* TiTa3V8 (P3m1), neutral antisite vanadium on the Ta sublattice (next to 3 Ta, 1 Ti and 12 V), 36-atom cell, from the pure elements: PBEsol formation energy 0.7 eV
* La2NiGa10 (I4/mmm), neutral Ga vacancy (site 3 of 4), 26-atom cell, from the pure elements: r²SCAN+SOC (remark: doubtful: it includes the strain energy of another functional's geometry) formation energy 0.8 eV
* In2Bi2Se5 (P-3m1), neutral Se vacancy (next to 6 In), 36-atom cell, from the pure elements: SevenNet-0+D3(BJ) (machine-learned potential) formation energy 1.4 eV
* Be2SeTe (P-4m2), neutral Se vacancy, 32-atom cell, from the pure elements: MS1 (remark: doubtful: it includes the strain energy of another functional's geometry) formation energy 5.2 eV
* Sc2GaAl2N5 (Imm2), neutral Ga vacancy, 50-atom cell, from the pure elements: LDA (remark: doubtful: it includes the strain energy of another functional's geometry) formation energy 7.6 eV
* HfRu2FeC (P4/mmm), neutral antisite Hf on the Ru sublattice, 30-atom cell, from the pure elements: PBEsol formation energy 1.4 eV
* Ba2As (Pnma), neutral Ba vacancy (10-fold site), 24-atom cell, As-rich: LDA (remark: doubtful: it includes the strain energy of another functional's geometry) formation energy -0.7 eV
* K2CdSn (Cmcm), neutral Cd vacancy, 32-atom cell, from the pure elements: HSE06 formation energy 1.5 eV
* mercury(II) sulfide (HgS) (P4_2/mnm), neutral Hg vacancy, 32-atom cell, Hg-rich: PBEsol formation energy 2.5 eV
* Zr3Pd4Ge2Si2 (C2/m), neutral Zr vacancy (6-fold site), 33-atom cell, from the pure elements: PBEsol formation energy 3.1 eV
* Zr2Pd2Ag2InAl (P-4m2), neutral Al vacancy, 32-atom cell, from the pure elements: r2SCAN formation energy 2.7 eV
* In2GaBSb4 (Pmm2), neutral Ga vacancy, 32-atom cell, from the pure elements: r²SCAN+SOC (remark: doubtful: it includes the strain energy of another functional's geometry) formation energy 1.8 eV
* Zr2AuAg (P4mm), neutral antisite Zr on the Ag sublattice, 32-atom cell, from the pure elements: r2SCAN formation energy 1.2 eV
* MgPbSSe (P-6m2), neutral antisite Se on the Pb sublattice, 32-atom cell, from the pure elements: HSE06 (remark: doubtful: it includes the strain energy of another functional's geometry) formation energy 2.1 eV
* Si2GeSn (Pmm2), neutral Sn vacancy (next to 2 Ge and 2 Sn), 32-atom cell, from the pure elements: r2SCAN formation energy 0.6 eV
* VIr7 (Fm-3m), neutral V vacancy, 32-atom cell, Ir-rich: r2SCAN (remark: doubtful) formation energy 1.0 eV